Computed values

Compound	Space group	Functional	Calculated electronic band gap [eV]
Ba2MnAu3Sb4	P-4m2	DFT-HSE06	0.0